When Nb2O5 [Pmmn] is calculated with DFT (LDA), the ΔE relative to Pbam is -118.4 meV per atom.